Simulation summary

Mo2W2S5Se3 [#8], 2D form, layer number N = 1; r2SCAN+D3(BJ) (remark: doubtful); ionization potential: 5.7 eV